First-principles data

ordered CuSe0.5Te0.5 (space group Pmm2, No. 25); DFT-r2SCAN; density of states within about 0.4 eV of the Fermi level 0.459 states/eV per atom
SnSi3CGe3 (space group Pmm2, No. 25); GFN1-xTB (tight binding); density of states within about 0.4 eV of the Fermi level 0.143 states/eV per atom
zirconium monosulfide (space group Pmmn, No. 59), Zr-site Hf, 25% Hf doping, +1% biaxial strain in the (100) plane; DFT-PBE; density of states within about 0.4 eV of the Fermi level 0.595 states/eV per atom
copper gallium disulfide (space group Cm, No. 8), at a (10-10) biaxial strain of -1%; DFT-PBE; density of states within about 0.4 eV of the Fermi level 0.171 states/eV per atom
cobalt platinum nickel silicide (Co2PtNi3Si6) (space group Pm, No. 6); DFT (LDA); density of states within about 0.4 eV of the Fermi level 0.283 states/eV per atom
calcium palladium germanide (CaPd2Ge2) (space group I4/mmm, No. 139); DFT-PBEsol; density of states within about 0.4 eV of the Fermi level 0.530 states/eV per atom
hafnium niobium tin sulfide (HfNbSnS6) (space group P3m1, No. 156), Hf-site Ti, site fraction 1/4; PBE+D3(BJ); density of states within about 0.4 eV of the Fermi level 0.262 states/eV per atom
ordered HfMo0.5W0.5O5 (space group Cm, No. 8), neutral O vacancy (site 7 of 8), simulation box of 28 atoms; DFT-PBEsol; density of states within about 0.4 eV of the Fermi level 0.113 states/eV per atom
Ti4AlSi3 (space group I4/mmm); DFT-PBE; density of states within about 0.4 eV of the Fermi level 0.640 states/eV per atom
Co3Al2GeO8 (space group Imm2, No. 44), neutral Co vacancy (4-fold site), simulation box of 28 atoms; DFT-PBEsol; density of states within about 0.4 eV of the Fermi level 0.361 states/eV per atom; spin polarisation near the Fermi level -0.33 %; net spin moment of the cell 1.345 μB; largest spin moment on one atom 2.163 μB
ordered Hf0.75Ti0.25N (space group P-1, No. 2), Hf-site Zr (site 2 of 2), +1.5% (010) biaxial strain ({110} of the parent cubic lattice), 1 out of 12 replaced; DFT-PBE; density of states within about 0.4 eV of the Fermi level 0.383 states/eV per atom
C54-titanium disilicide, Ti-site Nb, site fraction 1/12; DFT-PBEsol; density of states within about 0.4 eV of the Fermi level 0.334 states/eV per atom
ordered HfZrTa0.5Nb0.5N3 (space group Amm2, No. 38); vdW-DF; density of states within about 0.4 eV of the Fermi level 0.331 states/eV per atom
ordered TiSi0.5Ge0.5 (space group C2/m, No. 12); DFT-PBEsol; density of states within about 0.4 eV of the Fermi level 0.636 states/eV per atom
intermetallic MgAl3 (space group Cmmm, No. 65), neutral Al on the Mg site, simulation box of 32 atoms; DFT (LDA) (remark: doubtful: the k-mesh, or the interpolation on it, may be too coarse); density of states within about 0.4 eV of the Fermi level 0.351 states/eV per atom
Pt3SeS5 (space group P3m1, No. 156), Pt-site Fe (site 2 of 3), 8.33% Fe substitution; DFT (LDA); density of states within about 0.4 eV of the Fermi level 0.220 states/eV per atom; spin polarisation near the Fermi level -25.06 %; net spin moment of the cell 1.259 μB; largest spin moment on one atom 1.118 μB
strontium niobium titanium oxide (Sr3NbTi2O9) (space group P4/mmm, No. 123), Sr-site Sc (site 1 of 2), site fraction 1/6; DFT-PBE (remark: doubtful: the average over energy may be far from the value at the Fermi level itself, and can even change the other way); density of states within about 0.4 eV of the Fermi level 0.286 states/eV per atom
ordered PtS0.5Se0.5Te (space group Pm, No. 6), neutral S vacancy, simulation box of 24 atoms; DFT-r2SCAN; density of states within about 0.4 eV of the Fermi level 0.337 states/eV per atom
Hf6ZrN7 (space group C2/m), C substituting for N (site 2 of 4), 14.3% C; DFT-r2SCAN; density of states within about 0.4 eV of the Fermi level 0.265 states/eV per atom
PtSTe (space group P-3m1, No. 164), Te-site Sb, site fraction 1/8; RPBE; density of states within about 0.4 eV of the Fermi level 0.429 states/eV per atom
titanium aluminum gallium oxide (TiAl2GaO6) (space group R3, No. 146); DFT-PBEsol; density of states within about 0.4 eV of the Fermi level 0.343 states/eV per atom; spin polarisation near the Fermi level 97.19 %; largest spin moment on one atom 0.656 μB; energy of mixing from TiAl3O6 and TiGa3O6 in the R3 structure 7.870 meV/atom
intermetallic ThAl2 (space group Fd-3m, No. 227), Al-site Zn, site fraction 1/16; r²SCAN+rVV10; density of states within about 0.4 eV of the Fermi level 0.756 states/eV per atom
zirconium tantalum carbide (ZrTa2C3) (space group Pmmn, No. 59), C-site N (next to 2 Ta and 4 Zr), 16.7% N substitution; DFT-r2SCAN; density of states within about 0.4 eV of the Fermi level 0.279 states/eV per atom
intermetallic W4Mo3 (space group I4/mmm, No. 139); DFT-r2SCAN; density of states within about 0.4 eV of the Fermi level 0.495 states/eV per atom
ordered Ta0.5Nb0.5N (space group Pmma, No. 51); LAK; density of states within about 0.4 eV of the Fermi level 0.143 states/eV per atom
ordered Hf0.5Ti0.5Si2 (space group Amm2, No. 38); optB88-vdW; density of states within about 0.4 eV of the Fermi level 0.271 states/eV per atom
intermetallic MoRu5 (space group P-6m2, No. 187); PW91; density of states within about 0.4 eV of the Fermi level 0.879 states/eV per atom
tantalum ditelluride (space group P6_3/mmc, No. 194), Te-site As, site fraction 1/16; DFT (LDA) (remark: doubtful: the cells may differ in a second way, such as a distortion that only some of them made, so their differences needn't come from the stated change); density of states within about 0.4 eV of the Fermi level 0.638 states/eV per atom
molybdenum mononitride (space group P6_3/mmc, No. 194), neutral Mo vacancy (site 2 of 2), simulation box of 32 atoms; DFT-PBEsol (remark: doubtful: the average over energy may be far from the value at the Fermi level itself, and can even change the other way); density of states within about 0.4 eV of the Fermi level 0.394 states/eV per atom
HfSTe, Te-site Bi in a sheet, 25% Bi substitution; DFT-PBE; density of states within about 0.4 eV of the Fermi level 0.323 states/eV per atom
Zr4CN3 (space group C2/m, No. 12), neutral native N interstitial, simulation box of 32 atoms; DFT-PBEsol; density of states within about 0.4 eV of the Fermi level 0.251 states/eV per atom
palladium cadmium arsenide (Pd5CdAs) (space group P4/mmm, No. 123), Pd-site Zn (12-fold site), 5% Zn substitution; DFT-r2SCAN; density of states within about 0.4 eV of the Fermi level 0.277 states/eV per atom